First-principles data

r2SCAN predicts that the (110) surface of cubic Fe2AlSi (space group Fm-3m, #225) has a work function of 4.6 eV.